DFT results

Q: What does r2SCAN on HSE06 geometries give for an Os atom occupying a Zr lattice site (Os<sub>Zr</sub>) in monoclinic zirconium(IV) oxide [#14] (charge 0, spin 1, about C1 symmetry, nucleus: O with 1 Os at 1.92 Å and 2 Zr at 2.08 to 2.22 Å, 1.92 Å from the atom with the most spin)?
A: The eQV_zz/h at the ¹⁷O nucleus is -3.44 MHz and the ∫(ρ↑ − ρ↓) dV over the atom's Voronoi cell is 0.166 electrons.

Q: What does DFT-HSE06 give for a W–H defect pair (W<sub>Hf</sub>–H<sub>i</sub>) in HfZrO<sub>4</sub> (hafnium zirconate) [#7] (polar orthorhombic phase, Hf and Zr in alternate (001) planes, charge -1, spin 1, about C1 symmetry, nucleus: O with 2 Zr at 2.01 to 2.14 Å, 1 W at 2.05 Å and 1 H at 2.30 Å, 2.05 Å from the atom with the most spin) (remark: the sign means little, as η is near 1)?
A: The eQV_zz/h at the ¹⁷O nucleus is 2.45 MHz and the electric field gradient asymmetry parameter is 0.90.

Task: estimate the r2SCAN on HSE06 geometries result for a Si–Si defect pair (Si<sub>Hf</sub>–Si<sub>Hf</sub>) in hafnon (hafnium(IV) silicate) (charge -1, spin 1/2, about C1 symmetry, nucleus: O with 2 Si at 1.66 to 1.68 Å and 1 Hf at 2.51 Å, 2.9 Å from the atom with the most spin) (remark: this charge is never the stable one).
Answer: eQV_zz/h at the ¹⁷O nucleus -4.50 MHz and ∫(ρ↑ − ρ↓) dV over the atom's Voronoi cell 0.050 electrons

Q: What does r2SCAN on HSE06 geometries give for an In atom occupying a Hf lattice site (In<sub>Hf</sub>) in polar orthorhombic hafnium(IV) oxide [#29] (charge 0, spin 1/2, about C1 symmetry, nucleus: O with 2 Hf at 2.04 to 2.14 Å, 1 O at 2.32 Å and 1 In at 2.47 Å, with the most spin) (remark: a lower, rearranged state exists; the electron may be partly the host's own)?
A: The eQV_zz/h at the ¹⁷O nucleus is -8.40 MHz and the ∫(ρ↑ − ρ↓) dV over the atom's Voronoi cell is 0.485 electrons.

Task: estimate the r2SCAN on HSE06 geometries result for a La–vacancy defect pair (La<sub>Al</sub>–V<sub>O</sub>) in alpha-aluminum(III) oxide (charge +1, spin 1/2, about C1 symmetry, nucleus: O with 4 Al at 1.87 to 1.98 Å, 3.3 Å from the atom with the most spin).
Answer: eQV_zz/h at the ¹⁷O nucleus 2.06 MHz and ∫(ρ↑ − ρ↓) dV over the atom's Voronoi cell 0.058 electrons

Q: What does r2SCAN on HSE06 geometries give for a Li–vacancy defect pair (Li<sub>Mg</sub>–V<sub>O</sub>) in MgO (magnesium monoxide) (charge 0, spin 1/2, about C4v symmetry, nucleus: O with 6 Mg at 2.09 to 2.13 Å, 2.09 Å from the atom with the most spin, mean of 4 alike)?
A: The eQV_zz/h at the ¹⁷O nucleus is -0.55 MHz and the ∫(ρ↑ − ρ↓) dV over the atom's Voronoi cell is 0.023 electrons.

Task: estimate the r2SCAN on HSE06 geometries result for a Li–vacancy defect pair (Li<sub>Ga</sub>–V<sub>O</sub>) in beta-gallium sesquioxide [#12] (charge +2, spin 1, on the Ga site with 4 O at a mean 1.84 Å and the O site with 3 Ga at a mean 1.91 Å, about Cs symmetry, nucleus: O with 1 Li at 1.84 Å and 2 Ga at 1.89 to 2.02 Å, with the most spin, mean of 2 alike).
Answer: eQV_zz/h at the ¹⁷O nucleus -10.3 MHz and ∫(ρ↑ − ρ↓) dV over the atom's Voronoi cell 0.721 electrons